DFT results

When a Pt dopant on a Ga site (PtGa) in hexagonal GaN (charge +2, spin 1/2, about Cs symmetry, nucleus: Ga with 4 N at 1.92 to 1.97 Å, 3.29 Å from the atom with the most spin, mean of 2 alike) is calculated with DD-PBE0 on HSE06 geometries (remark: rough, as it's sensitive to the k-mesh; the isotropic part lacks core polarization), the gallium-69 contact hyperfine constant is -10.0 MHz and the Ga-69 dipolar hyperfine constant A_dip (A∥ = A_iso + 2A_dip) is 4.23 MHz.